Simulation summary

[optB88-vdW] Bi3SrBa3LiO12 (R-3m) (remark: doubtful: it includes the strain energy of another functional's geometry): ΔH_mix relative to LiBa4Bi3O12 (Im-3m) and LiSr4Bi3O12 (Im-3m) = 0.738 meV atom⁻¹